Calculated properties

Ge2TeS2 [Cc] | r2SCAN | static ε_r: 8.1
KRbGa2Te4 [I422] | PBEsol (remark: doubtful) | static ε_r: 11.4
MgGeP2O8 [C2/m] | r²SCAN+D3(BJ)-ATM | static ε_r: 8.2
Rb2PdF3Cl [Amm2] | PBEsol | static ε_r: 5.4
CsNaPH [P3m1], under 1 GPa pressure | r2SCAN | static ε_r: 8.6
InTaO4 [F-43m] | r2SCAN | static ε_r: 3.6
Hf2CN4 [P-3m1] | PBEsol | static ε_r: 17.4
Mg2As2S4BrCl [Cm] | PBEsol | static ε_r: 24.2
NaAgGa2S4 [I-42m] | PBEsol (remark: doubtful) | static ε_r: 8.7
LiIrSe2 [R-3m] | PBEsol (remark: doubtful: two programs disagree under PBEsol) | static ε_r: 36.6
BeZn5Se6 [P3m1] | r2SCAN | static ε_r: 9.0
AcCuOTe [P4/nmm] | r²SCAN+D4 | static ε_r: 16.6
Ti4Pt4In2BiSb [I-4], +4.5% strain applied along the [110] axis | r2SCAN (remark: doubtful) | static ε_r: 27.3
Sr2Sc2O5 [C2/m] | PBEsol | static ε_r: 14.3
TaNS [C2/m] | r²SCAN+D3(BJ)-ATM | static ε_r: 13.6
InAlO3 [R-3] | PBEsol | static ε_r: 12.4
ZnGeO3 [C2/c] | r2SCAN | static ε_r: 10.6
TiO2 [Pna21], +2% uniaxial strain along [010], other dimensions held | PBEsol | static ε_r: 7.7; vs experiment: unstrained TiO2 (rutile, P42/mnm): static permittivity 100 (298 K)
BaLuO2Cl [P4mm] | PBEsol | static ε_r: 8.4
Li2SrO2 [P-3m1] | PBEsol | static ε_r: 12.2
LiLaTe2 [P3m1] | PBEsol | static ε_r: 13.5
Ba3Hf2O7 [I4/mmm], -0.75% isotropic strain within the (100) plane | PBEsol | static ε_r: 35.8
KAlS2 [P-4m2] | GAM | static ε_r: 6.9
PbSiO3 [Pm-3m], -1.5% biaxial strain in the (001) plane | PBEsol (remark: doubtful: two programs disagree under PBEsol) | static ε_r: 171.3
MgAs2O6 [P-31m] | PBEsol | static ε_r: 10.3
AuAlS2 [R-3m] | PBEsol | static ε_r: 10.6
MgZn4SSe4 [R3m], at 4.5 GPa | r2SCAN | static ε_r: 8.2
CaO [Pm-3m] | r2SCAN | static ε_r: 51.6; vs experiment: CaO (Fm-3m): static permittivity 11.8 (283 K, at 2 MHz)
Ag3SnF7 [Cm], under 2 GPa pressure | r2SCAN | static ε_r: 8.7
In4GeO8 [C2/m] | PBEsol | static ε_r: 17.8
thortveitite-type Sc2Si2O7, -0.5% strain applied along the [001] axis | r2SCAN | static ε_r: 9.8
CsLaS2O8 [P-3m1] | PBEsol | static ε_r: 7.9